DFT results

With DFT (PBE), we obtain for monoclinic PtPdNi2Si4 in No. 6 a shortest Pd–neighbor distance in the first coordination shell of 2.357 angstrom and a distance from Pd to its farthest first-shell neighbor of 2.824 angstrom.
With DFT (PBE), we obtain for PtPd2NiGe4 in Pm a shortest Pd–neighbor distance in the first coordination shell of 2.439 angstrom and a distance from Pd to its farthest first-shell neighbor of 2.996 angstrom.
With DFT (PBEsol), we obtain for monoclinic PtPd2NiSi4 in No. 6 a shortest Pd–neighbor distance in the first coordination shell of 2.404 angstrom and a distance from Pd to its farthest first-shell neighbor of 2.844 angstrom.
With DFT (PBEsol), we obtain for monoclinic Fe9CoPtPd in No. 6 a shortest Pd–neighbor distance in the first coordination shell of 2.469 angstrom and a distance from Pd to its farthest first-shell neighbor of 3.111 angstrom.